DFT-LDA run on Li4CuNI2 [No. 71] finished: Voigt–Reuss–Hill shear modulus = 17.04 GPa, E_Hill = 44.20 GPa, ν (Hill average) = 0.297, isotropic aggregate V_P = 3.851 km/s, isotropic aggregate V_S = 2.070 km/s
rev-vdW-DF2 run on Pb2GeSi9 [No. 156] finished: density of states within about 0.4 eV of the Fermi energy = 0.207 states/eV per atom
r2SCAN meta-GGA run on Sr2AgAuO4 [No. 12], +0.5% isotropic strain within the (100) plane (remark: without LO-TO splitting) finished: highest-frequency Γ mode without LO–TO splitting = 549 cm⁻¹
r2SCAN meta-GGA run on YAuF6 [No. 148] (remark: doubtful: it relaxed to a cell whose proportions differ from the given one's by over 8%; without LO-TO splitting) finished: highest-frequency Γ mode without LO–TO splitting = 548 cm⁻¹
DFT-LDA run on Co2Ag3 [R-3m] finished: net magnetization = 0.68 μB per atom
r2SCAN meta-GGA run on Ra2TlTaO6 [No. 225] (remark: without LO-TO splitting) finished: highest-frequency Γ mode without LO–TO splitting = 772 cm⁻¹
HSE06 hybrid DFT run on PtNi2Ge3 [No. 123] finished: calculated bandgap = 0.00 eV
r2SCAN meta-GGA run on CsSr2O6I [No. 146] finished: static ε_r = 9.5
HLE17 run on Na2Cu2ZrTe4 [No. 12] finished: density of states within about 0.2 eV of the Fermi energy = 0.114 states/eV per atom
r2SCAN+SOC run on BaAuZn2 [No. 166] finished: density of states within about 0.2 eV of the Fermi energy = 0.624 states/eV per atom, average Fermi velocity = 5.271 10⁵ m/s
HSEsol+SOC run on TaCoSi [Cmcm] finished: calculated bandgap = 0.00 eV
SOGGA11 run on CaMo2O4 [I41/amd], +3.6% uniaxial strain along [100] finished: atomic volume = 11.9 Å^3/atom
DFT (PBEsol) run on PdAuZn [No. 8] finished: density of states within about 0.2 eV of the Fermi energy = 0.221 states/eV per atom, Voigt–Reuss–Hill shear modulus = 49.01 GPa, E_Hill = 133.9 GPa, ν (Hill average) = 0.366, isotropic aggregate V_P = 4.127 km/s, isotropic aggregate V_S = 1.895 km/s
PET-OMAD-S (machine-learned potential) run on Be2ZnHgS4 [No. 111], +1% isotropic strain within the (001) plane finished: lowest zone-centre optic mode frequency (negative when imaginary) = 68.80 cm⁻¹
rSCAN run on Li7O2Cl3 [No. 139], under 1.5 GPa pressure finished: atomic volume = 12.0 Å^3/atom
mBEEF run on SrGa2B2N [No. 139], under 5 GPa pressure finished: density of states within about 0.2 eV of the Fermi energy = 0.188 states/eV per atom